DFT results

At the AM05 level, Sr2AuP (strontium gold phosphide) [R3m] (remark: doubtful: it includes the strain energy of another functional's geometry) shows a ΔE (vs. Fm-3m phase) of 62.11 meV per atom.
According to MS0, SrHfF6 (strontium hafnium fluoride) [R-3m] has a ΔE (vs. Fm-3m phase) of 54.13 meV per atom.
According to rSCAN, intermetallic IrSn2 [I4/mcm] (remark: doubtful: it includes the strain energy of another functional's geometry) has a ΔE (vs. Fm-3m phase) of 107.0 meV per atom.